## (213)-oriented Rh₂FeSn surface [No. 139]
r2SCAN results
work function: 4.36 eV

## (112̄2)-oriented Ni₅CuSi₃ surface [No. 193], no spin
r2SCAN results
work function: 4.90 eV

## (312)-oriented Fe₄Co surface [No. 87]
r2SCAN results
work function: 4.13 eV

## ZrTi2 [P6/mmm], (30-31) surface
r2SCAN results
work function: 3.21 eV

## MgAu2Ga [P63/mmc], (11-22) surface
r2SCAN results
work function: 4.24 eV

## (111)-oriented L21 Pd₂TiSn surface
r2SCAN results
work function: 4.77 eV

## (213̄7)-oriented PdAu₆ surface [No. 166]
PBEsol results
work function: 5.23 eV

## Ti9O2N4 [P-3c1], (01-13) surface
r2SCAN results
work function: 3.16 eV

## (011̄4)-oriented GaGeSb surface [No. 164]
r2SCAN+rVV10 results
work function: 4.55 eV

## (211)-oriented scandium monosilicide surface [No. 62]
r2SCAN results
work function: 3.78 eV

## (113)-oriented W₄Re surface [No. 69]
r2SCAN results
work function: 4.72 eV

## (111)-oriented Cr₃Ni₇ surface [No. 12]
r2SCAN results
work function: 4.01 eV